Computed values

GGA-PBEsol gives a thin (0001)-oriented layer of copper (thickness ≈ 10 Å, Co substituted for the outermost Cu) a mean distance to the nearest neighbour of 2.507 Å, a height between the outermost atoms of 8.232 Å and a distance from a replaced site to the nearest atom of the rest of the film of 2.502 Å. GGA-PBEsol predicts that substitutional Ga on the Mg site (Ga(Mg)) in Sc₆MgCdC₂ in Fm3̄m, cubic (1 of 4 replaced) (remark: doubtful) has a density of states within about 0.4 eV of the Fermi level of 0.878 states/eV per atom. DFT-LDA gives the (110) facet of stishovite (silica) (14.8-Å-thick slab) an ionization energy of 8.2 eV. As measured, SiO2 (amorphous) has an ionisation energy of 9.4 eV. GGA-PBEsol gives Mn₃Ir in P6₃/mmc, hexagonal a formation energy of -0.2 eV per atom. GGA-PBE gives ordered Ga₀.₅Al₁.₅O₃(112̄0) surface in R3̄, rhombohedral (7.3-Å-thick slab) an electron affinity of 4.2 eV. LAK gives ordered Ge₀.₅Si₀.₅O₂ in Pmn2₁, orthorhombic (remark: doubtful: it includes the strain energy of another functional's geometry) a formation energy of -2.3 eV per atom. r2SCAN meta-GGA predicts that TiVC₂ in P4/mmm, tetragonal has a bulk modulus of 290 GPa. GGA-PBEsol gives substitutional P on the N site (P(N)) (site 1 of 4) in ordered In₀.₂₅Ga₀.₇₅N in P3m1, trigonal (1 of 16 replaced) a lattice constant a of 3.293 Å, a lattice constant c of 10.90 Å, a mean distance from the doped site to its 4 nearest neighbours of 2.295 Å and a change in volume per atom of 3.714 %.